{"compound": "InSbSnS (11-20) surface", "space_group": "R3m", "system": "t_film = 4.8 Å", "method": "GGA-PBEsol", "ionization energy [eV]": 5.0}
{"compound": "MnPt2Se6", "system": "V_Pt^{0} center in a sheet, 27 atoms/cell", "method": "r²SCAN", "remark": "doubtful", "ionization energy [eV]": 5.4}
{"compound": "KCuSe (11-20) surface", "space_group": "P6_3/mmc", "system": "t_film = 4.1 Å", "method": "HSE12s", "ionization energy [eV]": 4.4}
{"compound": "VAlF5 (001) surface", "space_group": "Immm", "system": "t_film = 11.3 Å", "method": "PBEsol+U", "ionization energy [eV]": 6.8}
{"compound": "CdCl2", "space_group": "R-3m", "system": "sheet, 1 layer", "method": "LDA", "ionization energy [eV]": 7.9}
{"compound": "BaCuPS4 (100) surface", "space_group": "I-4", "system": "t_film = 16.9 Å", "method": "HISS", "ionization energy [eV]": 6.1}
{"compound": "CoPS (100) surface", "space_group": "Pca2_1", "system": "t_film = 8.0 Å", "method": "r²SCAN", "ionization energy [eV]": 5.2}
{"compound": "SrCa5S6 (010) surface", "space_group": "C2/m", "system": "t_film = 12.1 Å", "method": "rev-vdW-DF2", "ionization energy [eV]": 4.7}
{"compound": "MgH2OCl2 (100) surface", "space_group": "Pnma", "system": "t_film = 4.4 Å", "method": "TASK", "ionization energy [eV]": 7.7}
{"compound": "Pb4CdS5 (100) surface", "space_group": "Immm", "system": "t_film = 8.2 Å", "method": "GGA-PBEsol", "remark": "doubtful: the cells may differ in a second way, such as a distortion that only some of them made, so their differences needn't come from the stated change", "ionization energy [eV]": 4.7}
{"compound": "Ge5Si (010) surface", "space_group": "P2_1/m", "system": "8.0 Å film with H-terminated surfaces", "method": "optB88-vdW", "ionization energy [eV]": 4.2}
{"compound": "AgBi2O3F (010) surface", "space_group": "P2_1/m", "system": "t_film = 8.9 Å", "method": "optPBE-vdW", "ionization energy [eV]": 5.3}
{"compound": "hexagonal La2O3", "space_group": "P-3m1", "system": "(10-11) surface, 5.9 Å film", "method": "r2SCAN+D3(BJ)-ATM+SOC", "ionization energy [eV]": 3.2}
{"compound": "ScCuOS", "space_group": "P4/nmm", "system": "(100) surface, 10.8 Å film", "method": "r2SCAN+D3(BJ)-ATM", "remark": "doubtful: the cells may differ in a second way, such as a distortion that only some of them made, so their differences needn't come from the stated change", "ionization energy [eV]": 4.3}
{"compound": "YInSe3", "space_group": "R3c", "system": "(11-20) surface, 14.1 Å film", "method": "r²SCAN", "ionization energy [eV]": 6.1}
{"compound": "BeHgS2 (100) surface", "space_group": "Pna2_1", "system": "t_film = 16.0 Å", "method": "HSE", "ionization energy [eV]": 6.6}
{"compound": "YTaN2O", "space_group": "Pmc21", "system": "(010) surface, 10.9 Å film", "method": "HSE", "ionization energy [eV]": 5.6}
{"compound": "SnO (010) surface", "space_group": "P2_12_12_1", "system": "t_film = 13.6 Å", "method": "HSE", "ionization energy [eV]": 5.1, "observed": "SnO (P4/nmm): ionisation energy = 4.65 eV (film, p-type, measured in air, photoelectron spectroscopy in air)"}
{"compound": "MgIn2Po4 (101) surface", "space_group": "I-42m", "system": "t_film = 17.1 Å", "method": "LDA", "ionization energy [eV]": 4.9}
{"compound": "LaI3", "space_group": "Cmcm", "system": "sheet, 3 layers", "method": "r2SCAN+D3(BJ)", "ionization energy [eV]": 6.2}
{"compound": "Li2EuGeS4 (100) surface", "space_group": "I-42m", "system": "t_film = 6.5 Å", "method": "r²SCAN", "ionization energy [eV]": 4.5}
{"compound": "Bi2Se2Te (100) surface", "space_group": "Immm", "system": "t_film = 10.6 Å", "method": "HSE12s", "ionization energy [eV]": 5.3}
{"compound": "MoGeO4 (110) surface", "space_group": "I4_1md", "system": "t_film = 6.8 Å", "method": "GGA-PBEsol", "ionization energy [eV]": 5.6}
{"compound": "Mg6SSe5 (010) surface", "space_group": "C2/m", "system": "t_film = 5.7 Å", "method": "optB86b-vdW", "ionization energy [eV]": 4.7}